Computed values

- MgCo (space group P4/nmm, tetragonal): r2SCAN meta-GGA ΔE_f 0.08 eV atom⁻¹